Computed values

additional silver atom in the amorphous Ru<sub>50</sub>Ta<sub>50</sub> matrix, largest interstitial voids as initial sites, relaxed, arithmetic mean over sites | r2SCAN (remark: not checked against measurements; a learned potential made the glass; some hops end in hardly any well) | E<sub>sol</sub> at the TS of the minimum-barrier hop (vs. bulk Ag) 2.93 eV
additional aluminum atom in the amorphous Pd<sub>80</sub>Si<sub>20</sub> matrix, largest interstitial voids as initial sites, relaxed, arithmetic mean over sites | r2SCAN (remark: not checked against measurements; a learned potential made the glass; other atoms move most in some hops) | E<sub>sol</sub> at the TS of the minimum-barrier hop (vs. bulk Al) -0.73 eV
additional molybdenum atom in the amorphous Ni<sub>60</sub>Nb<sub>40</sub> matrix, largest interstitial voids as initial sites, relaxed, arithmetic mean over sites | RPBE on r2SCAN geometries (remark: not checked against measurements; a learned potential made the glass; some hops end in hardly any well) | E<sub>sol</sub> at the TS of the minimum-barrier hop (vs. bulk Mo) 2.26 eV
an extra Cu atom in amorphous Cu50Zr50, relaxed from the largest voids, mean over sites | r2SCAN (remark: not checked against measurements; a learned potential made the glass; other atoms move most in some hops) | E<sub>sol</sub> at the TS of the minimum-barrier hop (vs. bulk Cu) 0.74 eV